Calculated properties

Al2GaInS2Se2 (space group Cm), Cm order with 67% unlike pairs | PET-OMat-S+D3(BJ) (machine-learned potential) (remark: doubtful: it relaxed to a cell whose proportions differ from the given one's by over 8%) | energy relative to the Cm ordering with 0% unlike pairs: -6.339 meV/atom